Zn₂Fe₃O₆ in C2/m, monoclinic by r²SCAN+U → formation energy per atom -1.56 eV atom⁻¹
Mn₂Sb₂Te₅ in P6₃/mmc, hexagonal by r²SCAN → formation energy per atom -0.31 eV atom⁻¹
Ca₃B₂N₈ in Cmmm, orthorhombic by PBE → formation energy per atom -0.57 eV atom⁻¹
Rb2NbBr6Cl in Fd-3m, no spin by r²SCAN → formation energy per atom -1.45 eV atom⁻¹
NaBaN in P6̄2m, hexagonal by r²SCAN → formation energy per atom -0.16 eV atom⁻¹
monoclinic yttrium oxide in C2/m, monoclinic by r²SCAN → formation energy per atom -3.84 eV atom⁻¹; vs measured: Y2O3 (cubic, Ia-3): formation enthalpy = -455.4 kcal/mol (298 K)
Ra₂BaTeO₆ in Fm3̄m, cubic by HSE06 → formation energy per atom -2.22 eV atom⁻¹
TiAl₉ in Cmmm, orthorhombic by PBE → formation energy per atom -0.14 eV atom⁻¹